With rev-vdW-DF2, we obtain for the reaction Ru(tmm)(CO)3* → Ru(CH2C(CH)CH2)(CO)3* + H* on Ru(10-15) precovered with 8.9 CO per nm² (1.69 nm² cell, tmm: trimethylenemethane) a C–H distance in the transition state, breaking bond of 1.71 Å, an abs(ν_imag) at the TS, rigid slab of 680 1/cm, a net adsorbate charge at the transition state from Bader analysis of -0.70 e and a ΔZPE‡ (forward) of -0.14 eV.
With rev-vdW-DF2, we obtain for the surface reaction CHCHCHCC* + O* ⟶ CCHCHCC* + OH* on the Ir(100) slab a C–H distance in the transition state, breaking bond of 1.39 Å, a H–O distance in the transition state, forming bond of 1.21 Å, an abs(ν_imag) at the TS, rigid slab of 1342 1/cm, a net adsorbate charge at the transition state from Bader analysis of -1.31 e and a ΔZPE‡ (forward) of -0.14 eV.
Calculations on cod(ads) + O(ads) → cyclo[CH2CH2CHCHCH2CHCHCH](ads) + OH(ads) on Rh(100) (cod: 1,5-cyclooctadiene) with rev-vdW-DF2 (remark: a lower path, on which other bonds change too, may exist) yield a C–H distance in the transition state, breaking bond of 1.42 Å, a H–O distance in the transition state, forming bond of 1.19 Å, an abs(ν_imag) at the TS, rigid slab of 1316 1/cm, a net adsorbate charge at the transition state from Bader analysis of -0.75 e and a ΔZPE‡ (forward) of -0.13 eV.
With rev-vdW-DF2, we obtain for CH2C(O)O(a) → CHC(O)O(a) + H(a) on the Pt(111) facet a C–H distance in the transition state, breaking bond of 1.52 Å, an abs(ν_imag) at the TS, rigid slab of 735 1/cm, a net adsorbate charge at the transition state from Bader analysis of -0.42 e and a ΔZPE‡ (forward) of -0.14 eV.
Calculations on the reaction Sc(Me-amd)3* → Sc(CH3NC(CH3)NCH2)(Me-amd)2* + H* on Al/Sc-terminated Al3Sc(111) precovered with 10.3 Sc per nm² (2.03 nm² cell, Me-amd: N,N'-dimethylacetamidinate) with rev-vdW-DF2 (remark: the barrier may be too high, as the path starts above the reactants' lowest state; the surface itself rearranges) yield a C–H distance in the transition state, breaking bond of 1.49 Å, an abs(ν_imag) at the TS, rigid slab of 1005 1/cm and a ΔZPE‡ (forward) of -0.14 eV.
With rev-vdW-DF2, we obtain for the reaction CH3CHCH2* → CH2CHCH2* + H* on Ni-terminated δ-Ni2Si(100) (axes b < a < c) precovered with 13.4 Si per nm² (1.05 nm² cell) (remark: the barrier may be too high, as the path starts above the reactants' lowest state; the surface itself rearranges) a C–H distance in the transition state, breaking bond of 1.39 Å, an abs(ν_imag) at the TS, rigid slab of 966 1/cm, a net adsorbate charge at the transition state from Bader analysis of -0.67 e and a ΔZPE‡ (forward) of -0.18 eV.
Calculations on the reaction Ni(iPr-amd)2* → Ni(CH3CH(CH3)NC(CH2)NCH(CH3)CH3)(iPr-amd)* + H* on Ni/Si-terminated NiSi(111) precovered with 0.6 iPr-amd per nm² (1.54 nm² cell, iPr-amd: N,N'-diisopropylacetamidinate) with rev-vdW-DF2 yield a C–H distance in the transition state, breaking bond of 1.66 Å, an abs(ν_imag) at the TS, rigid slab of 420 1/cm, a net adsorbate charge at the transition state from Bader analysis of -1.52 e and a ΔZPE‡ (forward) of -0.17 eV.